Formula  Space group  Functional  Formation energy from the elements [eV per atom]
CdInGeAsSeCl2  P-3m1  DFT-r2SCAN  -0.77